First-principles data

| Compound | Case | Functional | Remark | Core-level C 1s binding-energy shift (relative to C bonded to 2 H, N and C in gaseous SiMe3(NEt2)) [eV] |
|---|---|---|---|---|
| silanol-terminated SiO₂ (α-cristobalite, (101) face) with 4.9 single ≡Si–OH sites per nm² | C atom (in a molecule with no bond to the surface; bonded to 2 H, N and C; one of 2 alike) of intact adsorbed SiMe3(NEt2), coverage = 0.61/nm2 | PBEsol ΔSCF on r2SCAN+rVV10 geometries | not checked against measurements | -0.06 |